Simulation summary

am-InGaZnO4, O atom (bonded to 2 In and 1 Ga; 3.69 Å from the defect) at interstitial H (charge +1; as a hydroxyl; nearest metals Ga at 2.3 Å, Ga at 2.4 Å, Zn at 2.6 Å, Zn at 2.6 Å and Ga at 2.9 Å) by r2SCAN (remark: not checked against measurements; a learned potential made the glass; without the cell's charged background, about 0.2 eV higher per unit of positive charge; with the core hole its sign may differ) => initial-state oxygen 1s core-electron binding energy minus its mean value in the film without defects -0.09 eV, ΔE_B(O 1s, initial state) with respect to the same site in the defect-free cell 0.06 eV